LaYCu2S2Te2 [Pc, no. 7] by vdW-DF3-opt1 → effective mass of electrons 0.35 m_0
Sr2HfPbO6 [P2_1/c, no. 14] by TASK → effective mass of electrons 0.49 m_0